1. amorphous Sb30As15Te31S24: r²SCAN+rVV10 (remark: a learned potential made the glass) volumetric mass density 5.125 g/cm^3, Young modulus 21.0 GPa, mean coordination number ⟨r⟩ 2.58, avg. bond length 2.669 Å, formation energy E_f -0.0410 eV per atom